First-principles data

| Compound | Symmetry | System | Theory | Result |
|---|---|---|---|---|
| SmNiGe | Pnma | (101) surface, no spin | DFT-r2SCAN | surface formation energy 0.99 J/m² |
| La3Ru7B2 | No. 166 | - | DFT-r2SCAN | average volume per atom 16.3 Å^3/atom |